DFT results

formula; space group; functional; result
Ag3TiZn12; P4/mmm; r2SCAN; "Ti 3d partial density of states at the Fermi level per eV per Ti atom 1.44; Ag 4d partial density of states at the Fermi level per eV per Ag atom 0.037; Zn 3d partial density of states at the Fermi level per eV per Zn atom 0.007"
YbAu2In; Fm-3m; r2SCAN; "Yb 5d partial density of states at the Fermi level per eV per Yb atom 0.54; Yb 4f partial density of states at the Fermi level per eV per Yb atom 1.23; Au 5d partial density of states at the Fermi level per eV per Au atom 0.081; In 5s partial density of states at the Fermi level per eV per In atom 0.044; In 5p partial density of states at the Fermi level per eV per In atom 0.57"
MgTa3Fe8; P3m1; r2SCAN; "Ta 5d partial density of states at the Fermi level per eV per Ta atom 0.90; Fe 3d partial density of states at the Fermi level per eV per Fe atom 0.56"
Ge2SnTe3; Immm; r2SCAN+rVV10; "Sn 5s partial density of states at the Fermi level per eV per Sn atom 0.001; Sn 5p partial density of states at the Fermi level per eV per Sn atom 0.006; Ge 4s partial density of states at the Fermi level per eV per Ge atom 0.00; Ge 4p partial density of states at the Fermi level per eV per Ge atom 0.012; Te 5s partial density of states at the Fermi level per eV per Te atom 0.00; Te 5p partial density of states at the Fermi level per eV per Te atom 0.001"
DyGa3; R-3m; r2SCAN; "Dy 5d partial density of states at the Fermi level per eV per Dy atom 0.32; Ga 4s partial density of states at the Fermi level per eV per Ga atom 0.063; Ga 4p partial density of states at the Fermi level per eV per Ga atom 0.17"
Ir5ScY4; P4/mmm; r2SCAN; "Y 4d partial density of states at the Fermi level per eV per Y atom 0.14; Sc 3d partial density of states at the Fermi level per eV per Sc atom 0.14; Ir 5d partial density of states at the Fermi level per eV per Ir atom 0.31"
C8H24Br3N4O4Pd; C2; r2SCAN+rVV10; "N 2p partial density of states at the Fermi level per eV per N atom 0.013; H 1s partial density of states at the Fermi level per eV per H atom 0.00; Pd 4d partial density of states at the Fermi level per eV per Pd atom 0.16; C 2p partial density of states at the Fermi level per eV per C atom 0.001; O 2p partial density of states at the Fermi level per eV per O atom 0.00; Br 4p partial density of states at the Fermi level per eV per Br atom 0.050"
TiZn3Zr12; P4/mmm; r2SCAN; "Zr 4d partial density of states at the Fermi level per eV per Zr atom 0.95; Ti 3d partial density of states at the Fermi level per eV per Ti atom 1.00; Zn 3d partial density of states at the Fermi level per eV per Zn atom 0.013"